Within rev-vdW-DF2, SiH2I2 adsorbed on the TiSi2 (131) facet terminated by silicon and titanium (C54 structure, a axis shortest, c axis longest) (remark: an adsorbate has partly split; some starts fell apart, so it may be short-lived) is found to have a d_min(I–Ti), adsorbate I to surface Ti of 2.80 Å, a shortest Si_ads–Si_surf distance of 2.43 Å, a d_min(Si–Ti), adsorbate Si to surface Ti of 2.70 Å, a d_min(H–Ti), adsorbate H to surface Ti of 2.01 Å, a largest I-Si bond length inside the adsorbate of 3.01 Å and a largest Si-H bond length inside the adsorbate of 1.59 Å.